Computed values

PBE0-D3(BJ)/SMD//B3LYP-D4 gives the reaction of HF with the titanium silicate model compound Ti(OH)3-OSi(OH)3 to break the Ti–O bond under aqueous conditions (microsolvated by 3 extra waters, 1 mol/L etchant, metal binds the entering ligand first) (remark: this method missed its lab check; includes the metal's uptake of water; the metal may hold too few waters; forms with a further bridge, which can be much lower, were left out) a free energy of the pre-reaction complex with respect to the isolated reactants at 25 °C of 1.7 kJ/mol, a free energy of the Ti–F bond-forming transition state TS1 relative to the isolated reactants at 25 °C of 8.7 kJ/mol, a relative Gibbs energy ΔG of INT2 (bond uncleaved, incoming non-water group bound to the metal, 25 °C, separated reactants as zero) of 1.9 kJ/mol and a ΔG(TS3, Ti–O cleavage) vs. separated reactants at 25 °C of 10.7 kJ/mol.